PbSb2O6-type CaSb2O6 [P-31m, no. 162], +2.25% uniaxial strain parallel to [1-100] / HSE06@PBE / calculated band gap: 4.48 eV [lab value: unstrained CaSb2O6 (layered structure, P-31m): band gap = 3.6 eV]